r2SCAN predicts that tetragonal scandium rhodium beryllium boride (Sc2Rh5BeB2) [P4/mbm, tetragonal] has a formation enthalpy of -0.88 eV atom⁻¹.

r2SCAN predicts that Y6NiIr [Pmc21] has a site-projected magnetic moment of Ni of 0.07 μB and a site-projected magnetic moment of Ir of 0.03 μB.

r2SCAN predicts that tetragonal La-Mg-Zn-Ga compound La2MgZn4Ga3 [P-4m2, tetragonal] has a Bader volume averaged over La sites of 23.5 Å^3, a Bader volume averaged over Mg sites of 7.3 Å^3, a Bader volume averaged over Zn sites of 20.5 Å^3 and a Bader volume averaged over Ga sites of 21.7 Å^3.

r2SCAN+U gives tetragonal copper gallium chromium oxide (CuGaCrO4) [P4_122, tetragonal] a mean atoms-in-molecules (AIM) charge on Cu of 1.21 e, a mean atoms-in-molecules (AIM) charge on Ga of 1.98 e, a mean atoms-in-molecules (AIM) charge on Cr of 1.87 e and a mean atoms-in-molecules (AIM) charge on O of -1.27 e.